NaLi2Cu(CO3)(PO4) in P21/m / r2SCAN+U / largest atomic moment: 0.73 μB / magnetisation: 0.00 T / lead of parallel spins over the best other order: -12 meV per magnetic atom
BaMn3Ti18O38 in R-3 / r2SCAN+U (remark: the magnetic order is undecided) / largest atomic moment: 4.29 μB / magnetisation: 0.19 T / lead of parallel spins over the best other order: -4 meV per magnetic atom
BaCuB2O5 in #5 / r2SCAN+U (remark: the magnetic order is undecided) / largest atomic moment: 0.70 μB / magnetisation: 0.10 T / lead of parallel spins over the best other order: 0.0 meV per magnetic atom
Fe2Co2Al7 in #12 / r²SCAN / largest atomic moment: 2.00 μB / magnetisation: 0.40 T / size of the spin polarisation at Fermi level: 22 % / lead of parallel spins over the best other order: 18 meV per magnetic atom
Bi5Al2O12 in #12 / r²SCAN (remark: the magnetic order is undecided) / largest atomic moment: 0.10 μB / magnetisation: 0.05 T / size of the spin polarisation at Fermi level: 72 % / lead of parallel spins over the best other order: 2 meV per magnetic atom
B20 MnSi in P213 / r²SCAN / largest atomic moment: 2.19 μB / magnetisation: 1.00 T / size of the spin polarisation at Fermi level: 67 % / lead of parallel spins over the best other order: 59 meV per magnetic atom [observed: ordered moment 0.4 μB (B20, for Mn, approximate, helical ordered state), saturation magnetisation 0.205 T (B20, bulk)]
GdAlF6 in Fm-3m / r²SCAN (remark: the magnetic order is undecided) / largest atomic moment: 6.85 μB / magnetisation: 0.63 T / lead of parallel spins over the best other order: 0.0 meV per magnetic atom
Mn2FeB2 in #127 / r²SCAN / largest atomic moment: 2.38 μB / magnetisation: 1.71 T / size of the spin polarisation at Fermi level: 43 % / lead of parallel spins over the best other order: 47 meV per magnetic atom